{"compound": "orthorhombic SrAu10Zn2", "space_group": "#69", "method": "r2SCAN meta-GGA", "volume [Å³ per atom]": 18.8}
{"compound": "Sc3Re2Si4", "space_group": "C2/c", "method": "r2SCAN meta-GGA", "electrons per atom (filled shells, Sc 3d)": 2.0, "band centre from the Fermi level (filled shells, Sc 3d) [eV]": -2.21, "electrons per atom (filled shells, Re 5d)": 6.2, "band centre from the Fermi level (filled shells, Re 5d) [eV]": -2.81, "electrons per atom (filled shells, Si 3p)": 3.0, "band centre from the Fermi level (filled shells, Si 3p) [eV]": -3.71}
{"compound": "triclinic C14H4N4F6", "space_group": "#2", "method": "r2SCAN+rVV10", "hole mass (along b) [m_e]": 0.86, "hole mass (at 10° from [10−1]) [m_e]": 15}
{"compound": "hexagonal Hf6PdSn2", "space_group": "#189", "method": "r2SCAN meta-GGA", "reflectance (450 nm) [%]": 48, "reflectance (550 nm) [%]": 52, "reflectance (633 nm) [%]": 56, "reflectance (650 nm) [%]": 57}
{"compound": "Ti7Nb3", "space_group": "Immm", "method": "r2SCAN meta-GGA", "magnetisation [T]": 0.039, "spin polarisation at Fermi level [%]": -1}
{"compound": "tetragonal Ti2Bi", "space_group": "#139", "method": "r2SCAN meta-GGA", "magnetisation [T]": 0.18, "spin polarisation at Fermi level [%]": 5}
{"compound": "monoclinic CaSb2F8", "space_group": "#12", "method": "r2SCAN+rVV10", "electron mass within layers [m_e]": 1.3, "electron density of states mass [m_e]": 0.90, "effective density of conduction states at 300 K [per cm³]": 2.1e+19, "distance to the next conduction band [eV]": 0.41, "hole mass [m_e]": 3.9, "hole mass within layers [m_e]": 3.2}
{"compound": "tetragonal Ti3CrRh2", "space_group": "#123", "method": "r2SCAN meta-GGA", "electrons per atom (filled shells, Ti 3d)": 2.8, "band centre from the Fermi level (filled shells, Ti 3d) [eV]": -2.35, "electrons per atom (filled shells, Cr 3d)": 5.3, "band centre from the Fermi level (filled shells, Cr 3d) [eV]": -1.58, "electrons per atom (filled shells, Rh 4d)": 8.3, "band centre from the Fermi level (filled shells, Rh 4d) [eV]": -3.62}
{"compound": "cubic NiAuSb", "space_group": "#216", "method": "r2SCAN meta-GGA", "formation energy [eV per atom]": -0.07}
{"compound": "triclinic C10H8Cl2O4", "space_group": "#2", "method": "HSE06 hybrid DFT", "calculated band gap [eV]": 4.35}
{"compound": "orthorhombic BaNi2Zn3", "space_group": "#63", "method": "r2SCAN meta-GGA", "nearest neighbours (Ni–Zn) [Å]": 2.45, "nearest neighbours (Ba–Zn) [Å]": 3.21}
{"compound": "cubic K2CePuO6", "space_group": "#225", "method": "HSE06 hybrid DFT", "calculated least direct gap [eV]": 2.42}
{"compound": "monoclinic Y6C3Se2", "space_group": "#12", "method": "r2SCAN meta-GGA", "magnetisation [T]": 0.047, "spin polarisation at Fermi level [%]": -18}
{"compound": "Rb2PtTeS", "space_group": "Imm2", "method": "r2SCAN+rVV10", "electrons per atom (filled shells, Rb 4p)": 6.0, "band centre from the valence band top (filled shells, Rb 4p) [eV]": -11.55, "electrons per atom (filled shells, Pt 5d)": 9.0, "band centre from the valence band top (filled shells, Pt 5d) [eV]": -2.54, "electrons per atom (filled shells, Te 5s)": 1.8, "band centre from the valence band top (filled shells, Te 5s) [eV]": -11.01}
{"compound": "Y2RhGa8", "space_group": "P4/mmm", "method": "r2SCAN meta-GGA", "mean Bader basin volume (Y) [Å³]": 15.1, "mean Bader basin volume (Rh) [Å³]": 19.6, "mean Bader basin volume (Ga) [Å³]": 19.0}
{"compound": "trigonal SrEuAg2As2", "space_group": "#164", "method": "r2SCAN meta-GGA", "calculated band gap [eV]": 0.00}
{"compound": "monoclinic Ti3NbO8", "space_group": "#12", "method": "HSE06 hybrid DFT", "sizes of the largest moments within atomic spheres (Ti) [μB]": 0.61}
{"compound": "trigonal KAg3Mn(CN)6", "space_group": "#149", "method": "r2SCAN meta-GGA", "formation energy [eV per atom]": 0.13}
{"compound": "Ca2Au3Sb", "space_group": "Pmm2", "method": "r2SCAN meta-GGA", "shear modulus [GPa]": 25.4, "Young's modulus [GPa]": 67.2, "Poisson ratio": 0.32, "density [g/cm³]": 9.43, "hydrostatic bulk modulus [GPa]": 55.1, "universal anisotropy index": 0.60}
{"compound": "trigonal ScPd2ZnAl2", "space_group": "#164", "method": "r2SCAN meta-GGA", "permittivity at 633 nm (ε1)": -9.1, "permittivity at 633 nm (ε2)": 14}
{"compound": "tetragonal YAgSn2", "space_group": "#123", "method": "r2SCAN meta-GGA", "states at Fermi level with spin-orbit coupling [per eV per atom]": 0.41}
{"compound": "triclinic MgCoCl4·8H2O", "space_group": "#2", "method": "r2SCAN+U+rVV10", "electron density of states mass [m_e]": 24, "effective density of conduction states at 300 K [per cm³]": 3e+21, "distance to the next conduction band of its spin [eV]": 0.78, "hole mass [m_e]": 28, "hole density of states mass [m_e]": 14, "effective density of valence states at 300 K [per cm³]": 1.3e+21}
{"compound": "rhombohedral Y4Ti3SnO14", "space_group": "#166", "method": "r2SCAN meta-GGA", "volume [Å³ per atom]": 12.0}
{"compound": "monoclinic RbTlHgBr4", "space_group": "#11", "method": "r2SCAN+rVV10", "mean Bader basin volume (Rb) [Å³]": 28.6, "mean Bader basin volume (Tl) [Å³]": 31.9, "mean Bader basin volume (Hg) [Å³]": 25.2, "mean Bader basin volume (Br) [Å³]": 39.4}